Interstitial Au in diamond cubic Si (Fd-3m) (charge 0, spin 1/2, about Td symmetry, nucleus: Si with 4 Si at 2.35 to 2.36 Å, 9.74 Å from the atom with the most spin, mean of 12 alike) was studied in HSE06 (remark: this charge is never the stable one; probably depends on the cell's size), where its net spin on the atom (in its Voronoi cell) equals 0.005 electrons and its net p spin on the atom (in its PAW sphere) equals 0.001 electrons.